1. Cs2Sn2O3 (Pnma): r2SCAN+rVV10 conduction-band density of states effective mass 5.67 m0, electron effective mass in the lightest direction 1.02 m0, electron effective mass in the heaviest direction 3.18 m0, interband spacing to the next-higher band at the electron band edge 0.13 eV, hole DOS mass 6.89 m0, hole effective mass in the lightest direction 2.53 m0
2. SnWO4 (C2/c): DFT-r2SCAN conduction-band density of states effective mass 3.23 m0, electron effective mass in the lightest direction 0.61 m0, electron effective mass in the heaviest direction 7.40 m0, interband spacing to the next-higher band at the electron band edge 0.68 eV, hole DOS mass 2.20 m0, hole effective mass in the lightest direction 0.59 m0
3. Al2CO (Pna21): DFT-r2SCAN conduction-band density of states effective mass 0.29 m0, electron effective mass in the lightest direction 0.28 m0, electron effective mass in the heaviest direction 0.33 m0, interband spacing to the next-higher band at the electron band edge 1.48 eV, hole DOS mass 2.45 m0, hole effective mass in the lightest direction 0.76 m0
4. MgGe3Te4 (R3m): r2SCAN+rVV10 conduction-band density of states effective mass 0.32 m0, electron effective mass in the lightest direction 0.12 m0, electron effective mass in the heaviest direction 0.25 m0, interband spacing to the next-higher band at the electron band edge 0.00 eV, hole DOS mass 0.21 m0, hole effective mass in the lightest direction 0.09 m0
5. TlBa2BiS4 (C2/m): r2SCAN+rVV10 conduction-band density of states effective mass 0.61 m0, electron effective mass in the lightest direction 0.23 m0, electron effective mass in the heaviest direction 1.33 m0, interband spacing to the next-higher band at the electron band edge 0.20 eV, hole DOS mass 0.39 m0, hole effective mass in the lightest direction 0.25 m0
6. Li6Zr2O7 (C2/c): DFT-r2SCAN conduction-band density of states effective mass 1.93 m0, electron effective mass in the lightest direction 0.67 m0, electron effective mass in the heaviest direction 1.57 m0, interband spacing to the next-higher band at the electron band edge 0.00 eV, hole DOS mass 2.62 m0, hole effective mass in the lightest direction 1.22 m0
7. infinite-layer SrFeO2: r2SCAN+rVV10 conduction-band density of states effective mass 0.50 m0, electron effective mass in the lightest direction 0.15 m0, electron effective mass in the heaviest direction 0.93 m0, interband spacing to the next-higher band at the electron band edge 1.34 eV, hole DOS mass 5.48 m0, hole effective mass in the lightest direction 0.54 m0
8. SrCaSn (Pnma): r2SCAN+rVV10 conduction-band density of states effective mass 0.38 m0, electron effective mass in the lightest direction 0.11 m0, electron effective mass in the heaviest direction 0.81 m0, interband spacing to the next-higher band at the electron band edge 0.81 eV, hole DOS mass 1.03 m0, hole effective mass in the lightest direction 0.23 m0